MACE-MPA-0 (machine-learned potential) gives monoclinic Fe₃NiP₄ (Cm) a lowest zone-center optical phonon frequency (negative if imaginary) of -104.2 1/cm.
EAM (force field) gives hexagonal WMoCo₆ (P6̄m2) a lowest zone-center optical phonon frequency (negative if imaginary) of -90.05 1/cm.
PET-OMAD-S (machine-learned potential) gives Cs2AuInBr6 (P4/mmm) a lowest zone-center optical phonon frequency (negative if imaginary) of 21.30 1/cm.
PET-OMAD-S (machine-learned potential) predicts that Pb3Hg3S3TeSe2 (P31m) has a lowest zone-center optical phonon frequency (negative if imaginary) of 10.57 1/cm.
DFT-PBEsol gives orthorhombic TaTiSi₂ (Pmmm) (on the lattice of ZrTiSi2) a lowest zone-center optical phonon frequency (negative if imaginary) of 59.08 1/cm.
DFT (LDA) predicts that cubic In₄Se₃S (Pm3̄m) (+1.5% uniaxial strain along [111]) has a lowest zone-center optical phonon frequency (negative if imaginary) of 35.54 1/cm.
DFT-PBE predicts that tetragonal CdMgZn₂Se₄ (P4̄2m) (+0.8% biaxial strain in the (110) plane) has a lowest zone-center optical phonon frequency (negative if imaginary) of 56.20 1/cm.
PBE+D3 gives zinc-blende mercury selenide (+4.5% biaxial strain in the (001) plane) a lowest zone-center optical phonon frequency (negative if imaginary) of 109.4 1/cm.